Calculated properties

Crystal	Theory	Remark	Result
NiAl(110) on Sn-ended Ti2SnC(0001) (211 MAX structure)	r²SCAN+rVV10	-	interface separation energy 2.00 J/m²; work of adhesion (capped at twice the metal surface energy) 2.00 J/m²; contact angle θ 89.9 degrees; interfacial distance 2.43 Å
titanium trisulfide (10-1) with a SiC2N4 (110) overlayer	r²SCAN+rVV10	-	work of separation per unit area 0.217 J/m²; smallest cross-interface atomic separation 2.18 Å; potential step due to the interface dipole -0.103 eV
GST (0001) with a lead fluoride (111) overlayer	r²SCAN+rVV10	-	work of separation per unit area 0.347 J/m²; smallest cross-interface atomic separation 3.59 Å; potential step due to the interface dipole 0.0901 eV
calcium oxide (100) with a technetium (0001) overlayer	r²SCAN+rVV10	this method failed a lab check: work of separation	work of separation per unit area 1.07 J/m²
strontium stannate (001) with a hafnium (10-11) overlayer	r²SCAN+rVV10	this method failed a lab check: work of separation	work of separation per unit area 4.39 J/m²
lanthanum oxytelluride (103) with a nickel nitride (0001) overlayer	r²SCAN+rVV10	this method failed a lab check: work of separation	work of separation per unit area 1.72 J/m²
nickel chloride (0001) with a zinc fluoride (110) overlayer	r²SCAN+rVV10	-	work of separation per unit area 0.228 J/m²; smallest cross-interface atomic separation 3.02 Å; potential step due to the interface dipole 0.0466 eV
lanthanum oxysulfide (01-11) with a platinum diselenide (0001) overlayer	r²SCAN+rVV10	this method failed a lab check: work of separation	work of separation per unit area 0.406 J/m²
tin dioxide (100) with a ScPt (110) overlayer	r²SCAN+rVV10	this method failed a lab check: work of separation	work of separation per unit area 3.45 J/m²
calcium carbonate (21-34) with a CaO2H2 (0001) overlayer	r²SCAN+rVV10	-	work of separation per unit area 0.529 J/m²; smallest cross-interface atomic separation 1.81 Å; potential step due to the interface dipole -1.46 eV
barium stannate (100) with a HfRu (100) overlayer, coincidence cell 2	r²SCAN+rVV10	this method failed a lab check: work of separation	work of separation per unit area 4.15 J/m²
CuNbO3 (110) with an indium antimonide (100) overlayer	r²SCAN+rVV10	-	work of separation per unit area 0.732 J/m²; smallest cross-interface atomic separation 2.18 Å; potential step due to the interface dipole -0.747 eV
Bi2GeTe4 (0001) with an ε-GaSe (0001) overlayer	r²SCAN+rVV10	-	work of separation per unit area 0.215 J/m²; smallest cross-interface atomic separation 3.67 Å; potential step due to the interface dipole -0.0416 eV
RbTmS2 (0001) with a Mo3Te4 (01-12) overlayer	r²SCAN+rVV10	this method failed a lab check: work of separation	work of separation per unit area 0.331 J/m²
beryllium telluride (110) with a NbIr3 (110) overlayer	r²SCAN+rVV10	this method failed a lab check: work of separation	work of separation per unit area 2.65 J/m²
yttrium orthosilicate (11-1) with a rhombohedral alumina (0001) overlayer	r²SCAN+rVV10	-	work of separation per unit area 2.00 J/m²; smallest cross-interface atomic separation 1.73 Å; potential step due to the interface dipole 0.273 eV
iridium (001)–thorium dioxide (110) (fluorite type) interface	r²SCAN+rVV10	this method failed a lab check: a work of adhesion's change between two substrates	interface separation energy 1.66 J/m²; work of adhesion (capped at twice the metal surface energy) 1.66 J/m²; contact angle θ 122 degrees
copper (100) with a zirconium dodecaboride (100) overlayer, coincidence cell 3	r²SCAN+rVV10	-	work of separation per unit area 3.60 J/m²; smallest cross-interface atomic separation 2.12 Å; contact potential Vc 0.143 eV
cobalt (0001)–S-ended Ti2SC (0001) (211 MAX type) interface	r²SCAN+rVV10	-	interface separation energy 2.41 J/m²; work of adhesion (capped at twice the metal surface energy) 2.41 J/m²; contact angle θ 93.2 degrees; interfacial distance 2.00 Å
Fd-3m Si(110) on R-3m RbLaO2(10-14), fit 2	r²SCAN+rVV10	-	work of separation per unit area 0.844 J/m²; smallest cross-interface atomic separation 1.64 Å; potential step due to the interface dipole 2.45 eV
cadmium oxide (100) with a rhombohedral alumina (0001) overlayer	r²SCAN+rVV10	-	work of separation per unit area 1.76 J/m²; smallest cross-interface atomic separation 1.79 Å; potential step due to the interface dipole -0.459 eV
chromium (110)–aluminum fluoride (11−20) (rhombohedral trifluoride type) interface	r²SCAN+rVV10	this method failed a lab check: a work of adhesion's change between two substrates	interface separation energy 0.830 J/m²; work of adhesion (capped at twice the metal surface energy) 0.827 J/m²; contact angle θ 137 degrees
bismuth indate (010) with a lanthanum indate (001) overlayer	r²SCAN+rVV10	-	work of separation per unit area 2.62 J/m²; smallest cross-interface atomic separation 2.13 Å; potential step due to the interface dipole -0.731 eV
rubidium hexachlorotellurate (100) with a sodium fluoride (100) overlayer	r²SCAN+rVV10	-	work of separation per unit area 0.149 J/m²; smallest cross-interface atomic separation 2.84 Å; potential step due to the interface dipole -0.155 eV